DFT results

GGA-PBEsol run on TaMo3CN (Imm2) finished: polycrystalline longitudinal sound velocity = 6.773 km s⁻¹, shear sound speed (polycrystalline) = 3.858 km s⁻¹, elastic Debye temperature θ_D = 554.1 K
GGA-PBEsol run on Ta2NbRu6Pt3 (C2/m) finished: polycrystalline longitudinal sound velocity = 5.887 km s⁻¹, shear sound speed (polycrystalline) = 3.361 km s⁻¹, elastic Debye temperature θ_D = 455.6 K
GGA-PBEsol run on orthorhombic Ta3MoSi2 (Fmm2) finished: polycrystalline longitudinal sound velocity = 5.549 km s⁻¹, shear sound speed (polycrystalline) = 3.015 km s⁻¹, elastic Debye temperature θ_D = 402.2 K
GGA-PBEsol run on VP4 (C2/m) finished: polycrystalline longitudinal sound velocity = 8.336 km s⁻¹, shear sound speed (polycrystalline) = 5.106 km s⁻¹, elastic Debye temperature θ_D = 678.3 K
GGA-PBEsol run on tetragonal FeCo2Pd (P4mm) finished: polycrystalline longitudinal sound velocity = 5.895 km s⁻¹, shear sound speed (polycrystalline) = 3.085 km s⁻¹, elastic Debye temperature θ_D = 451.2 K
r²SCAN run on c-TiS2 finished: polycrystalline longitudinal sound velocity = 5.629 km s⁻¹, shear sound speed (polycrystalline) = 3.296 km s⁻¹, elastic Debye temperature θ_D = 403.1 K; vs lab value: TiS2 (P-3m1): Debye temperature = 234 K (calorimetric, from T^3 term below 7 K, low-temperature heat capacity)
GGA-PBEsol run on monoclinic K3RbGe2As4 (Cm) finished: polycrystalline longitudinal sound velocity = 3.115 km s⁻¹, shear sound speed (polycrystalline) = 1.643 km s⁻¹, elastic Debye temperature θ_D = 174.2 K
PET-OMAD-S+D3(BJ) (machine-learned potential) run on cubic NaBaAlH6 (F-43m) finished: polycrystalline longitudinal sound velocity = 4.671 km s⁻¹, shear sound speed (polycrystalline) = 2.701 km s⁻¹, elastic Debye temperature θ_D = 393.9 K
optPBE-vdW run on cubic La4SeO3 (Pm-3m) finished: polycrystalline longitudinal sound velocity = 4.961 km s⁻¹, shear sound speed (polycrystalline) = 2.779 km s⁻¹, elastic Debye temperature θ_D = 334.7 K
PET-OMat-S (machine-learned potential) run on cubic LiHfIrSi (F-43m) finished: polycrystalline longitudinal sound velocity = 4.810 km s⁻¹, shear sound speed (polycrystalline) = 2.584 km s⁻¹, elastic Debye temperature θ_D = 350.5 K
GGA-PBEsol run on orthorhombic Ti2Al2CN (Imm2) finished: polycrystalline longitudinal sound velocity = 8.457 km s⁻¹, shear sound speed (polycrystalline) = 4.853 km s⁻¹, elastic Debye temperature θ_D = 700.6 K
r²SCAN run on NiCoAl (Cmcm) finished: polycrystalline longitudinal sound velocity = 6.489 km s⁻¹, shear sound speed (polycrystalline) = 3.490 km s⁻¹, elastic Debye temperature θ_D = 514.2 K
GGA-PBEsol run on hexagonal TaNb5N6 (P-62m) finished: polycrystalline longitudinal sound velocity = 8.095 km s⁻¹, shear sound speed (polycrystalline) = 4.729 km s⁻¹, elastic Debye temperature θ_D = 714.4 K
GGA-PBEsol run on RuPt5Al6 (C2/m) (remark: doubtful: it relaxed to a cell whose proportions differ from the given one's by over 8%) finished: polycrystalline longitudinal sound velocity = 4.726 km s⁻¹, shear sound speed (polycrystalline) = 2.182 km s⁻¹, elastic Debye temperature θ_D = 302.9 K
GGA-PBEsol run on monoclinic Zn3AsBrCl2 (Pm) finished: polycrystalline longitudinal sound velocity = 3.316 km s⁻¹, shear sound speed (polycrystalline) = 1.774 km s⁻¹, elastic Debye temperature θ_D = 201.2 K
GGA-PBEsol run on orthorhombic HfMoC (Fmmm) finished: polycrystalline longitudinal sound velocity = 5.564 km s⁻¹, shear sound speed (polycrystalline) = 2.883 km s⁻¹, elastic Debye temperature θ_D = 411.6 K
SevenNet-0 (machine-learned potential) run on cubic ScAg5 (F-43m) finished: polycrystalline longitudinal sound velocity = 3.752 km s⁻¹, shear sound speed (polycrystalline) = 1.582 km s⁻¹, elastic Debye temperature θ_D = 198.5 K
GGA-PBEsol run on tetragonal Y6AgAu3In2 (I4mm) finished: polycrystalline longitudinal sound velocity = 3.787 km s⁻¹, shear sound speed (polycrystalline) = 1.947 km s⁻¹, elastic Debye temperature θ_D = 226.6 K
GGA-PBEsol run on TaNbWMo3 (Pm) (remark: doubtful: it relaxed to a cell whose proportions differ from the given one's by over 8%) finished: polycrystalline longitudinal sound velocity = 5.638 km s⁻¹, shear sound speed (polycrystalline) = 2.950 km s⁻¹, elastic Debye temperature θ_D = 389.6 K
GGA-PBEsol run on tetragonal MoWFe6Si4 (I4/mmm) finished: polycrystalline longitudinal sound velocity = 7.289 km s⁻¹, shear sound speed (polycrystalline) = 4.080 km s⁻¹, elastic Debye temperature θ_D = 608.1 K
GGA-PBEsol run on orthorhombic Lu2NiZnSi2 (Pmm2) (remark: doubtful: it relaxed to a cell whose proportions differ from the given one's by over 8%) finished: polycrystalline longitudinal sound velocity = 4.599 km s⁻¹, shear sound speed (polycrystalline) = 2.680 km s⁻¹, elastic Debye temperature θ_D = 345.1 K
SG4 run on cubic Sn7Pb (P-43m) finished: polycrystalline longitudinal sound velocity = 3.289 km s⁻¹, shear sound speed (polycrystalline) = 1.777 km s⁻¹, elastic Debye temperature θ_D = 179.5 K
GGA-PBEsol run on Tl2In2BrCl5 (P1) finished: polycrystalline longitudinal sound velocity = 2.247 km s⁻¹, shear sound speed (polycrystalline) = 0.973 km s⁻¹, elastic Debye temperature θ_D = 103.4 K
PET-OMAD-S (machine-learned potential) run on Sr2PtPd (Fm-3m) finished: polycrystalline longitudinal sound velocity = 3.179 km s⁻¹, shear sound speed (polycrystalline) = 1.635 km s⁻¹, elastic Debye temperature θ_D = 189.3 K